Simulation summary

Q: What does r2SCAN+rVV10 give for the reaction C4H9S* + H2O → BuSH + OH* at a full inhibitor layer of butanethiol (bound by BuSH + OH* → C4H9S* + H2O; 2.7 per nm²) on amorphous TiO$_2$ with 4.1×10¹⁴ OH/cm² (1.46 nm² of surface per supercell) (remark: this method missed its lab check on layers' densities and losses; one patch of a glass that a learned potential made)?
A: The energy barrier with respect to the adsorbed state is 0.65 eV, the E$_{TS}$ relative to the separated reactants is -0.23 eV, the energy of the adsorbed products relative to the separated reactants is -0.80 eV, the reaction energy from the separated reactants to the separated products is 0.15 eV and the gaseous product desorption energy is 0.94 eV.